DFT results

formula	symmetry	theory	remark	average nearest-neighbor distance around Si (CN = 5) [Å]
yttrium manganese tin silicide YMn2SnSi	Cmcm	DFT (r2SCAN)	doubtful: the cells may be in different spin or electronic states, so their differences needn't come from the stated change	2.498